{"compound": "Y3Au2In3", "space_group": "P-62m, #189", "method": "r²SCAN", "shortest Y–Au bond length [Å]": 2.99, "shortest Au–In bond length [Å]": 3.05}
{"compound": "KMnVS3", "space_group": "Cmcm, #63", "method": "r²SCAN", "V/N [Å³/atom]": 21.2}